Computed values

Compound	Symmetry	Theory	Result
BiAuCa$_{2}$	P4/mmm	r2SCAN+rVV10	mean Bader charge (Ca) 1.37 e; mean Bader charge (Au) -1.49 e; mean Bader charge (Bi) -1.25 e
Co$_{3}$MnP$_{4}$O$_{16}$	Pm	r2SCAN+U	mean electron mass 4.90 m_e
TaWMo	P3m1	r2SCAN	nearest neighbours (W–Mo) 2.75 Å; nearest neighbours (Ta–Mo) 2.76 Å
CuTiGeSi	P4/nmm	r2SCAN	absorption of a small sphere in water (400 to 700 nm) 12 μm²/μm³; absorption of a small sphere in water (700 to 1350 nm) 4.1 μm²/μm³
CaAgZn2	Cmcm	r2SCAN	interband ε2 (0.5 eV) 93; interband ε2 (0.75 eV) 51; interband ε2 (1 eV) 36; interband ε2 (1.25 eV) 26; interband ε2 (1.5 eV) 18; interband ε2 (2 eV) 15
Na3TmBi2S6	C2/m	r2SCAN	volume 23.2 Å³/atom
Sr2Ag4Zn3Sn	P-4m2	r2SCAN	states at the Fermi level 0.44 per eV per atom
RuMn$_{3}$La$_{4}$Si$_{4}$	P$\bar{4}$m2	r2SCAN	shear modulus 38.2 GPa; Young's modulus 94.7 GPa; Poisson ratio 0.24; density 5.94 g/cm³; hydrostatic bulk modulus 57.2 GPa; universal anisotropy index 1.1